Simulation summary

| Formula | Symmetry | System | Theory | Remark | Result |
|---|---|---|---|---|---|
| Y2RhPt5 | Pbam | Pt(Y)× center, pure-element reservoirs, 32-atom supercell | r²SCAN+SOC | doubtful: it includes the strain energy of another functional's geometry | defect formation enthalpy ΔH_f 4.13 eV |
| Ti5VAlC3 | R3m | Al(V)× center, supercell of 40 atoms | r²SCAN | - | density of states N(E) averaged over approximately E_F ± 0.4 eV 0.464 states/eV per atom; spin polarisation of the electronic states near the Fermi level -0.15 % |
| Mg3RhPt2 | P-3m1 | V(Rh)× center, pure-element reservoirs, 48-atom supercell | GGA-PBEsol | - | defect formation enthalpy ΔH_f 0.91 eV |
| ordered Sn1.5Si0.5Se3O | C222 | - | GGA-PBEsol | doubtful: the cell and its end members may not have kept one structure | ΔH_mix relative to Sn3SiO8 (C222) and Sn3SiSe8 (C222) 71.22 meV/atom |
| CsCNSe(010) surface | Pnma | thickness t = 9.5 Å | HSE | - | CBM depth below vacuum 1.14 eV |
| Y6PdCu5 | Cmmm | - | HSE | - | density of states N(E) averaged over approximately E_F ± 0.4 eV 0.545 states/eV per atom |
| W4Mo3 | C2/m | V(W)× center (site 1 of 2), supercell of 28 atoms | GGA-PBEsol | - | density of states N(E) averaged over approximately E_F ± 0.4 eV 0.579 states/eV per atom |
| Zr2Sn3S5Se5 | P3m1 | - | DD-RSH-CAM | - | calculated widest gap in the density of states around E_F 1.253 eV; calculated occupied-unoccupied gap 1.253 eV |
| Pt3Pd3GeSi2 | P3 | O(i)× center, pure-element reservoirs, 27-atom supercell | GGA-PBEsol | - | defect formation enthalpy ΔH_f 0.36 eV |
| Zr6FeAl2 | P-62m | - | MS-B86bl | - | density of states N(E) averaged over approximately E_F ± 0.4 eV 1.044 states/eV per atom |
| gallium orthovanadate(110) surface | Cmcm | thickness t = 9.2 Å | GGA-PBEsol | - | ionisation energy 4.20 eV |
| LiLa2FeO6 | R-3 | Pb substituting for Fe, 1 in 4 | r²SCAN+rVV10 | not the ground state | net spin magnetic moment per cell 10 μB; maximum spin magnetic moment on a single atom 2.443 μB |